Calculated properties

Compound; System; Method; Remark; Result
ZrO2:In,Nb (12.5 and 12.5 cat%, respectively) in the monoclinic P21/c phase; zero stress, one Zr24In4Nb4O64 special quasirandom structure (SQS); HSE; not checked against measurements; calculated energy band gap (counting any defect levels) 4.52 eV
antipolar orthorhombic (Pbca) ZrO2 with Sn on 3.12% of the cation sites and uncompensated vacancies on 3.12% of the O sites; stress-free, one quasi-random Zr31SnO62 cell; HSE06 on r²SCAN+rVV10 geometries; not checked against measurements; calculated energy band gap (counting any defect levels) 1.91 eV
polar o-HfO2 with 3.12% of the cations replaced by Ca and 1.56% of the O sites left vacant as compensation; (111) thin film, in-plane biaxial strain 0%, one Hf31CaO63 quasirandom supercell, homogeneous ferroelectric switching along the polar/spacer layer-exchange path; HSE06 on r²SCAN+rVV10 geometries; another path to the same state is lower; calculated energy band gap (at the transition state) 5.43 eV
Li-doped, O-deficient tetragonal ZrO2 (P42/nmc) with Li on 6.25% of cation sites and compensating vacancies on 4.69% of O sites; zero stress, one Zr30Li2O61 special quasirandom structure (SQS); HSE06 on r²SCAN+rVV10 geometries; not checked against measurements; calculated energy band gap (counting any defect levels) 5.53 eV
rock salt GaN with Zn on 6.25% of the cation sites and Mo on 2.08% of the cation sites; stress-free, one quasi-random Ga44Zn3MoN48 cell; r²SCAN; the same calculation in HSE06 missed its lab check; calculated energy band gap (counting any defect levels) 1.09 eV
polar o-phase of ZrO2 (Pca2₁); film orientation (001), biaxial strain ε = -2%; r²SCAN; not checked against measurements; calculated energy band gap 4.37 eV
polar o-ZrO2 with 6.25% of the cations replaced by Ga and 1.56% of the O sites left vacant as compensation; zero stress, one Zr30Ga2O63 special quasirandom structure (SQS); r²SCAN+rVV10; not checked against measurements; calculated energy band gap (counting any defect levels) 4.02 eV
polar orthorhombic (Pca21) Hf0.75Zr0.25O2 with uncompensated vacancies on 3.12% of the O sites; stress-free, one quasi-random Hf24Zr8O62 cell; HSE06 on r²SCAN+rVV10 geometries; not checked against measurements; calculated energy band gap (counting any defect levels) 2.22 eV